Calculated properties

HSE12 predicts that ordered HgSe0.5Te0.5 (100) (Pmn2_1) (6.7 Å thick) has a VBM depth below vacuum of 5.70 eV.

r2SCAN meta-GGA predicts that La2Cu3CdSn4 (P-4m2) has an optical reflectance for 589 nm light of 56.05 %, a refractive index at a wavelength of 589 nm of 3.331, an extinction coefficient κ (λ = 589 nm) of 3.399, a refractive index at a wavelength of 193 nm of 1.084 and an extinction coefficient κ (λ = 193 nm) of 2.205.

PBEsol+U predicts that the (10-10) surface of TiMn2O6 (P-31m) (12.4 Å film) (remark: not the ground state; doubtful: it includes the strain energy of another functional's geometry) has a surface energy per unit area of 2.25 J/m2.

HSE06 hybrid DFT predicts that molybdenum-site platinum in MoO3-II (Pt doping level: 25%) has a computed max. energy gap near E_F of 0.717 eV, a computed gap between the highest occupied and lowest unoccupied levels of 0.717 eV, a net spin magnetization integrated over the cell of 2 Bohr magnetons and a largest atomic spin magnetic moment of 1.092 Bohr magnetons. As measured, undoped MoO3 (α, orthorhombic, Pnma) has an optical gap of 3.1 eV (powder, 298 K, approximate, UV-Vis diffuse reflectance).

r2SCAN meta-GGA predicts that V substituting for Si in 3C-SiC (F-43m) (3.7% V) has an a-axis lattice constant of 4.366 Å, a mean dopant–neighbour distance over the 4 closest atoms of 1.961 Å and a volume change per atom of 0.664 %.

DFT (PBEsol) predicts that Y3CuAl3Si2 (P-62m) (remark: without LO-TO splitting) has a highest phonon wavenumber at q = 0 (without LO–TO splitting) of 311 cm^-1.

r2SCAN+SOC predicts that the (001) surface of SrPo (Fm-3m) (13.5 Å film) has an electron affinity (EA) of 2.46 eV.

TASK gives Al substituting for Si (site 4 of 4) in HfSi2C3 (P3m1) (25% Al) (remark: doubtful) a net spin magnetization integrated over the cell of 0.094 Bohr magnetons and a largest atomic spin magnetic moment of 0.030 Bohr magnetons.